CrPdOSe (space group Pm, #6) (-0.8% [001] uniaxial strain) was studied in LDA, where its cell volume per atom equals 13.5 Å³/atom.
Mn2AsBr (space group P3m1) was studied in rVV10, where its cell volume per atom equals 23.5 Å³/atom.
Cd2VPO7 (space group P2_1, #4) was studied in PBE+U, where its lattice parameter a equals 4.844 angstrom, its unit-cell edge length b equals 11.00 angstrom, its unit-cell edge length c equals 5.762 angstrom and its conventional-cell β equals 97.40 deg.
Within HSE06@PBE, NaGaS2 (space group I4/mcm) is found to have a theoretical band gap of 3.59 eV.
Within r2SCAN, W6AlSiC4 (space group P-6m2, #187) (+2% strain along the [1-100] axis, no transverse cell relaxation) is found to have an electronic density of states near the Fermi level (within about 0.4 eV) of 0.584 states/eV per atom.
Sn2SSe (space group Pmm2, #25) (-1.5% [010] uniaxial strain) was studied in PBEsol, where its lattice parameter a equals 4.140 angstrom, its unit-cell edge length b equals 5.767 angstrom, its unit-cell edge length c equals 4.177 angstrom, its ρ equals 5.802 g cm⁻³, its ⟨dNN⟩ equals 2.844 angstrom and its minimum distance from S to its nearest neighbors equals 2.801 angstrom.
CoRuGeSi (space group P4mm, #99) was studied in PET-OMat-S (machine-learned potential) (remark: without LO-TO splitting), where its highest-frequency Γ mode without LO–TO splitting equals 308 cm⁻¹.
Within PBE, FePtNi2 (space group Pmmm, #47) is found to have an electronic density of states near the Fermi level (within about 0.2 eV) of 1.069 states/eV per atom, an avg. Fermi velocity vF of 2.598 10⁵ m/s, a spin polarization P close to the Fermi level of -60.56 % and a maximum local spin moment of 2.906 μ_B.
In the lab, Nb2O5 (α) shows an electron mass of 4 m_e (oxygen-deficient, n-type, Seebeck effect). Within rev-vdW-DF2, niobium pentoxide (Nb2O5) (space group Pmmn, #59) is found to have a conduction-band effective mass of 0.62 mₑ.
NbAl5 (space group P6_322, #182) was studied in WC, where its heat of formation equals -0.21 eV per atom.
Sn2GeTe3 (space group P-3m1, #164) (+1% equibiaxial strain in (0001)) was studied in MS2, where its theoretical band gap equals 0.00 eV.
Within MACE-MPA-0 (machine-learned potential), PtNiGe2 (space group P2_1/m, #11) (-1.5% equibiaxial strain in (001)) is found to have a cell volume per atom of 15.3 Å³/atom.
Within PET-OMat-S (machine-learned potential), Ir2RuPtSi8 (space group Pmm2, #25) is found to have a G_VRH of 35.82 GPa and an aggregate Young's modulus Y (VRH) of 100.6 GPa.
CdHgMg2Se4 (space group Pmm2, #25) was studied in RPBE, where its cell volume per atom equals 29.6 Å³/atom.
Experiment gives Ta3Si (PTi3 type, P42/n) a density of 14.11 g/cm³. Within PBE, Cr3Si-type Ta3Si is found to have a lattice parameter a of 5.126 angstrom, a ρ of 14.08 g cm⁻³, a ⟨dNN⟩ of 2.639 angstrom, a minimum distance from Ta to its nearest neighbors of 2.563 angstrom and a d_max from Ta to its first coordination shell of 3.139 angstrom.
FeNi2F9 (space group P-3m1, #164) was studied in PBE+U, where its magnetic moment per atom equals 0.00 μB per atom.
cubic MgPb2TeO6 was studied in LDA (remark: doubtful), where its hole effective mass mh* harmonically averaged over directions equals 0.917 mₑ.
antiperovskite Mn3PdN (space group Pm-3m, #221) was studied in PBE (remark: not the ground state), where its bulk modulus B equals 154 GPa.
Within PBEsol, a sheet of ZrCl (+1.6% biaxial strain in its plane) (remark: without LO-TO splitting) is found to have a highest-frequency Γ mode without LO–TO splitting of 302 cm⁻¹.
TiW2MoS8 (space group P3m1, #156) (-1.5% [11-20] uniaxial strain) was studied in PBE+D3(BJ), where its lattice parameter a equals 3.180 angstrom, its unit-cell edge length c equals 24.03 angstrom, its ρ equals 6.119 g cm⁻³, its ⟨dNN⟩ equals 2.399 angstrom, its minimum distance from W to its nearest neighbors equals 2.404 angstrom and its d_max from W to its first coordination shell equals 2.418 angstrom.
L21 AuAgZn2 was studied in revPBE, where its heat of formation equals -0.18 eV per atom.
Within SevenNet-0 (machine-learned potential), Pb2TiBiO6 (space group Fm-3m, #225) is found to have a cell volume per atom of 14.5 Å³/atom.
Within r2SCAN+D3(BJ)-ATM, Ag2In2SeS3 (space group C2, #5) is found to have a conduction-band effective mass of 0.12 mₑ.
Within PBEsol, zirconium silicate (ZrSiO4) (space group P-4m2, #115) is found to have a theoretical Eg^dir of 2.190 eV.
A sheet of WMoTe4 (+1% biaxial strain in its plane) was studied in PBEsol, where its conduction-band effective mass equals 0.40 mₑ.
RuPd2NiGe2 (space group P-4m2, #115) was studied in PBEsol, where its cell volume per atom equals 14.1 Å³/atom.
Within PET-OMat-S (machine-learned potential), Al2AsSb (space group Pmn2_1, #31) (in the Ga2AsSb lattice) is found to have a G_VRH of 33.64 GPa, an aggregate Young's modulus Y (VRH) of 84.07 GPa, a Voigt-Reuss-Hill Poisson ratio ν_VRH of 0.250, a longitudinal sound velocity vl (polycrystalline) of 5.094 km s⁻¹, a speed of sound (shear waves, polycrystal) of 2.942 km s⁻¹ and a ΘD (elastic) of 325.0 K.
Within LDA, NiBNP (space group P-6m2, #187) is found to have a cell volume per atom of 12.6 Å³/atom.
SnSiGe2 (space group Pmm2, #25) (under 3 GPa pressure) was studied in PBE, where its d_max from Ge to its first coordination shell equals 2.603 angstrom and its ΔV/V0 equals -4.757 %.
A two-dimensional (2D) nanosheet of WMoSSe3 was studied in RPBE+SOC (remark: doubtful), where its E_vac − E_VBM equals 4.88 eV.
Within r2SCAN+rVV10, Hf3S4Se2 (space group P3m1, #156) (remark: doubtful: it includes the strain energy of another functional's geometry) is found to have an E − E(P-3m1 order, 33% unlike pairs) of -0.017 meV per atom.
Within r2SCAN, silver selenide (Ag2Se) (space group P2_12_12_1, #19) (-0.75% equibiaxial strain in (001)) is found to have a d_max from Ag to its first coordination shell of 3.603 angstrom and a lattice strain perpendicular to the (001) planes of 1.339 %.